{"formula": "monoclinic Al3BNP3", "sg": "Cm", "case": "at a pressure of 2 GPa", "xc": "GGA-PBEsol", "average volume per atom [Å³/atom]": 15.2}
{"formula": "orthorhombic InGa2P3", "sg": "Pmm2", "xc": "HSE06", "theoretical lowest direct band-gap energy E_dir [eV]": 2.029}
{"formula": "TiTaWRu3", "sg": "P3m1", "xc": "GGA-PBEsol", "mean density of states in a window of roughly ±0.2 eV centred on EF [states/eV per atom]": 1.215, "direction-averaged Drude plasma frequency [eV]": 3.701, "in-plane Drude plasma frequency [eV]": 3.521, "intraband plasma energy for polarisation parallel to the c axis [eV]": 4.038, "(ρλ)_avg over directions [10⁻¹⁶ Ω m²]": 9.719, "basal-plane ρλ [10⁻¹⁶ Ω m²]": 10.61}
{"formula": "monoclinic LuWO4", "sg": "P2/c", "case": "(010) plane strained biaxially by +2.4%", "xc": "r²SCAN", "remark": "without LO-TO splitting", "maximum zone-center phonon frequency (no LO-TO splitting) [cm⁻¹]": 813}
{"formula": "monoclinic Cs2LiAg3F6", "sg": "C2", "xc": "r2SCAN+D4", "orientationally averaged electronic relative permittivity εr,∞": 2.787, "orientationally averaged refractive index in the long-wavelength limit": 1.669}
{"formula": "Pt4NiAu", "sg": "P4/mmm", "xc": "r2SCAN-L", "formation enthalpy [eV atom⁻¹]": -0.02}
{"formula": "rhombohedral Ti5Si", "sg": "R32", "xc": "r²SCAN", "remark": "without LO-TO splitting", "maximum zone-center phonon frequency (no LO-TO splitting) [cm⁻¹]": 391}
{"formula": "rhombohedral ordered Mg0.6Zn0.4S0.6Se0.4", "sg": "R3m", "case": "at a pressure of 1 GPa", "xc": "GGA-PBEsol", "remark": "without LO-TO splitting", "maximum zone-center phonon frequency (no LO-TO splitting) [cm⁻¹]": 388}
{"formula": "orthorhombic TiWB", "sg": "Cmcm", "xc": "GGA-PBEsol", "resistivity ρ at 300 K [μΩ-cm]": 11.6}
{"formula": "Ta2WB6", "sg": "R-3m", "xc": "rSCAN", "formation enthalpy [eV atom⁻¹]": -0.47}
{"formula": "monoclinic In4SnO8", "sg": "C2/m", "case": "uniaxial [001] strain of -0.8%", "xc": "GGA-PBEsol", "remark": "doubtful: the cell may not be fully relaxed", "average volume per atom [Å³/atom]": 14.5}
{"formula": "tetragonal ordered Cd0.8Zn0.2Te", "sg": "I-4m2", "xc": "r²SCAN", "average volume per atom [Å³/atom]": 33.9}
{"formula": "BaO4IBr", "sg": "Aea2", "xc": "SOGGA", "remark": "doubtful: it includes the strain energy of another functional's geometry", "formation enthalpy [eV atom⁻¹]": -1.02}
{"formula": "orthorhombic InAl2NAs2", "sg": "Imm2", "case": "(100) plane strained biaxially by -2.25%", "xc": "BLYP", "average volume per atom [Å³/atom]": 20.8}
{"formula": "tetragonal NbFePt2", "sg": "P4/mmm", "xc": "PET-OMat-S (machine-learned potential)", "bulk modulus [GPa]": 159}
{"formula": "monoclinic FrAu2CuSe2", "sg": "C2/m", "xc": "r²SCAN", "average nearest-neighbor distance at the 3-coordinate Se site [Å]": 2.402}
{"formula": "orthorhombic ordered Al1.5In0.5SiO5", "sg": "Pnn2", "xc": "GGA-PBEsol", "average volume per atom [Å³/atom]": 11.6}
{"formula": "hexagonal Au5In", "sg": "P-62m", "xc": "r²SCAN", "average volume per atom [Å³/atom]": 18.1}
{"formula": "cubic BeTe", "sg": "Fm-3m", "xc": "r²SCAN", "theoretical density [g/cm3]": 5.861, "mean NN distance [Å]": 2.685, "unit-cell parameter a [Å]": 5.369, "min. NN distance for Be [Å]": 2.685, "experimental value": "BeTe (zincblende, F-43m): density = 5.09 g/cm³ (calculated (X-ray) density)"}
{"formula": "RbYS2", "sg": "P63/mmc", "xc": "r²SCAN", "theoretical lowest direct band-gap energy E_dir [eV]": 3.433}
{"formula": "tetragonal SrZn3Al", "sg": "I4mm", "xc": "PET-OMat-S (machine-learned potential)", "frequency of the lowest Γ-point optical mode (negative values denote imaginary frequencies) [cm⁻¹]": 54.63}
{"formula": "monoclinic Pd2Cl3F5", "sg": "Cm", "xc": "PET-MAD-S 1.6 (machine-learned potential)", "polycrystalline shear wave velocity [km s⁻¹]": 2.143, "elastic Debye temperature θD [K]": 282.1}
{"formula": "orthorhombic SiC", "sg": "Imm2", "xc": "evGW0@r2SCAN", "theoretical band gap [eV]": 1.37, "experimental value": "SiC (2H, P63mc): band gap = 3.3 eV (indirect)"}
{"formula": "Ga2Al2PSb3", "sg": "R3m", "xc": "GGA-PBEsol", "formation enthalpy [eV atom⁻¹]": -0.14}
{"formula": "rhombohedral ordered Zn0.6Hg0.4Te", "sg": "R3m", "xc": "r²SCAN", "formation enthalpy [eV atom⁻¹]": -0.40}
{"formula": "tetragonal MoPdNi2Ge2", "sg": "P4mm", "xc": "SevenNet-l3i5 (machine-learned potential)", "bulk modulus [GPa]": 174}
{"formula": "monoclinic Si2GeO6", "sg": "Cm", "xc": "r²SCAN", "Γ-point frequency of the computational cell's topmost phonon branch [cm⁻¹]": 937.9, "energy relative to the composition-weighted average of GeO2 and SiO2 in their C2/m forms [meV atom⁻¹]": 24.53}
{"formula": "tetragonal CaNiSi3", "sg": "I4mm", "xc": "SevenNet-0 (machine-learned potential)", "elastic constant C44 [GPa]": 21.12, "Hill-averaged Poisson ratio": 0.385, "isotropic aggregate VP [km s⁻¹]": 5.755, "polycrystalline shear wave velocity [km s⁻¹]": 2.493, "elastic Debye temperature θD [K]": 330.7}
{"formula": "monoclinic Ge3C", "sg": "C2/m", "xc": "GFN1-xTB (tight binding)", "bulk modulus [GPa]": 96}
{"formula": "D022 TaAl3", "case": "(100) plane strained biaxially by -1%", "xc": "r²SCAN", "remark": "without LO-TO splitting", "maximum zone-center phonon frequency (no LO-TO splitting) [cm⁻¹]": 374}
{"formula": "Mg2HgZn2Te5", "sg": "R3m", "xc": "GGA-PBEsol", "frequency of the lowest Γ-point optical mode (negative values denote imaginary frequencies) [cm⁻¹]": 16.77}
{"formula": "PtPd", "sg": "P63/mmc", "xc": "r²SCAN", "basal-plane ρλ [10⁻¹⁶ Ω m²]": 4.398, "out-of-plane (c-axis) ρλ product [10⁻¹⁶ Ω m²]": 7.079}